First-principles data

| Crystal | Space group | Functional | Result |
|---|---|---|---|
| LaTc2C2 | Fddd | DFT (r2SCAN) | volume-normalised absorption cross-section of a small spherical particle in water over 400–700 nm 12 μm²/μm³; volume-normalised absorption cross-section of a small spherical particle in water over 700–1350 nm 4.2 μm²/μm³ |
| Sr2ZnAl2 | C2/m | DFT (r2SCAN) | C11 59.9 GPa; C12 25.6 GPa; C13 17.3 GPa; C22 66.5 GPa; C23 20.5 GPa; C33 74.9 GPa |